Compound & Space group & Case & Theory & Result \\
\hline
Y2Pt3NiGe4 & C222 & La substituting for Y, 1 in 6 & DFT-PBEsol & substitution energy E_sub -0.23 eV \\
D019 WIr3 & P63/mmc & Mg substituting for Ir (Mg_Ir), 1 in every 18 substituted & DFT-HSE06 & density of states N(E) averaged over approximately EF ± 0.4 eV 0.419 states/eV per atom \\